First-principles data

InSe(0001) (P6₃/mmc)/Zn₃Mo₂O₉(001) heterojunction | r2SCAN+rVV10 with HSE06 band edges | valence offset (film less substrate) 1.31 eV | conduction offset (film less substrate) -1.98 eV
NdAlO₃(112̄0)/Rh₂O₃(001) heterojunction, lattice match 4 | r2SCAN+rVV10 with HSE06 band edges (remark: 4f levels left out) | valence offset (film less substrate) -1.36 eV | conduction offset (film less substrate) 1.75 eV
cubic CdS(100) deposited on BaZnOS(010) | r2SCAN+rVV10 | work of separation 0.960 J/m² | shortest distance across 2.69 Å | interface dipole 1.80 eV
tellurium(VI) oxide (space group Pnnm, #58) | r2SCAN+rVV10 | energy of formation -0.97 eV/atom; vs observed: TeO3 (R-3c): formation enthalpy -348 kJ/mol (298 K)
Sc₅Hf₆B₁₀C₆ (space group P3̄m1, #164) | r2SCAN+rVV10 | shear modulus 193 GPa | Young's modulus 445 GPa
Fm-3m Al(100) on P4/nmm AgLaOS(102) | r2SCAN+rVV10 (remark: this method failed a lab check: work of separation) | work of separation 1.39 J/m²
CaHBr(001)/t-ZrO₂(100) heterojunction | r2SCAN+rVV10 with HSE06 band edges | valence offset (film less substrate) -0.432 eV | conduction offset (film less substrate) -0.970 eV
Pm-3m KMgF3(110) on P41212 SiO2(100) | r2SCAN+rVV10 | shortest distance across 1.63 Å
ScCl₃(0001)/MoSe₂(0001) heterojunction | r2SCAN+rVV10 with HSE06 band edges | valence offset (film less substrate) -3.58 eV | conduction offset (film less substrate) 0.172 eV
ZnTe(111)B deposited on SrMg₂Bi₂(0001), lattice match 2 | r2SCAN+rVV10 | work of separation 0.917 J/m² | shortest distance across 2.85 Å | interface dipole 1.39 eV
MgO(100) deposited on CrN(100) | r2SCAN+rVV10 | work of separation 2.93 J/m² | shortest distance across 2.12 Å | interface dipole -1.84 eV
Mn7Ni8Be (space group Pm-3m) | r2SCAN meta-GGA | strain at the best simple match to MgAl2O4(001) that keeps its symmetry 0.90 %